Sn3Ge2 (Imm2) by AM05 → theoretical bandgap energy 0.00 eV
(010) Ge6TeSe5 surface (Cm), 17.8 Å thick layer by PBE0@PBE → theoretical bandgap energy 1.58 eV
TaWC2, thin (11-20)-oriented layer, approximately 7 Å thick by optB88-vdW → theoretical bandgap energy 0.00 eV
(110) MnFeS3 surface (P21/m), 11.2 Å thick layer by r2SCAN → theoretical bandgap energy 0.00 eV
IrRh2Ni2Al5 (P4/mmm) by SG4 → theoretical bandgap energy 0.00 eV
RbUAuTe3 (Cmcm), (110) surface, 4.2 Å film by r2SCAN → theoretical bandgap energy 0.94 eV
CoNiSi (Pnma) by r²SCAN-L → theoretical bandgap energy 0.00 eV
(001) CaCoF4 surface (I41/a), 10.9 Å thick layer by HSE06 → theoretical bandgap energy 5.29 eV